{"formula": "Sr2CaSn3O9", "sg": "Pm", "xc": "rigid-ion Morse (force field)", "Voigt–Reuss–Hill shear modulus [GPa]": 86.62, "Young's modulus E in the Hill approximation [GPa]": 218.5, "Poisson's ratio (Voigt–Reuss–Hill average)": 0.261, "longitudinal wave speed c_L in a polycrystal [km/s]": 6.641, "polycrystalline transverse sound velocity [km/s]": 3.774, "Debye temperature derived from elastic moduli [K]": 530.9}
{"formula": "W3Sn", "sg": "Pm-3n", "xc": "PET-MAD-S 1.6 (machine-learned potential)", "Voigt–Reuss–Hill shear modulus [GPa]": 120.7, "Young's modulus E in the Hill approximation [GPa]": 305.6, "c11 [GPa]": 448.3, "c12 [GPa]": 102.0, "c44 [GPa]": 94.53, "Poisson's ratio (Voigt–Reuss–Hill average)": 0.266}